Computed values

crystal	symmetry	method	result
monoclinic Ba3Cd2Bi2Sb2 (barium cadmium bismuth antimonide)	C2/m, No. 12	r²SCAN+rVV10	magnetization M 0.0 μ_B/atom
orthorhombic In3AsS2	Pmn2_1, No. 31	r²SCAN+rVV10	rigidity modulus 15 GPa; E 39 GPa
hexagonal Zr3InC2 (zirconium indium carbide)	P6_3/mmc, No. 194	r2SCAN	mass density 6.86 g/cm3; formation energy with respect to competing phases -14 meV/atom; cohesive energy 6.70 eV atom⁻¹; total density of states (TDOS) at EF 0.25 per eV per atom
monoclinic Tm2C2Te	C2/c, No. 15	r²SCAN+rVV10	Λ at κ_cum/κL = 0.5 (r2SCAN phonon BTE, 300 K) 11.4 nm; relative weight of four-phonon processes in the scattering of heat-conducting phonons at 300 K (r2SCAN Boltzmann transport) 11.3 %; relative increase in κph at T = 300 K with all elements monoisotopic (r²SCAN including dispersion forces) 1.05 %
Ba5SrO6	C2/m	HSE06	calculated E_gap 3.5 eV
rhombohedral Y-Rh-In compound Y2Rh3In	R-3m, No. 166	r2SCAN	signed spin polarisation of the current (majority +, minority −) 0.00 %; ωp,min over all directions 3.22 eV; largest principal plasma frequency 4.72 eV; ρ × λ 15.9 10⁻¹⁶ Ω m²; minimum ρλ over the transport axes 11.1 10⁻¹⁶ Ω m²; ρλ figure of merit along the least favorable axis 20.3 10⁻¹⁶ Ω m²
cubic Y6Al2N (yttrium aluminum nitride)	Fm-3m, No. 225	r2SCAN	ΔHf -0.6 eV atom⁻¹
monoclinic CsSrSiO3(OH)	P2_1, No. 4	r²SCANh	low-frequency dielectric constant 8